crystal, theory, C-H distance in the transition state (breaking bond) [Å], H-O distance in the transition state (forming bond) [Å], magnitude of the transition state's imaginary frequency (rigid slab) [cm-1], net Bader charge on the adsorbate in the transition state [e], zero-point correction to the forward barrier [eV]
cyclo[CCHCH(O)CHCHCH](ads) + O(ads) → cyclo[CCCH(O)CHCHCH](ads) + OH(ads) on Ru(101̄5), rev-vdW-DF2, 1.50, 1.38, 1640, -1.91, -0.16